Simulation summary

optB88-vdW on rev-vdW-DF2 geometries run on adsorbate-free Cu(111) surface, ordered monolayer of the amine C18H39N (R-NH2 → RNH2*, R = octadecyl), coverage 5.21 molecules nm⁻², 2 per surface cell (remark: not checked against measurements; noisy by about 0.05 eV) finished: work function of the uncoated surface = 5.11 eV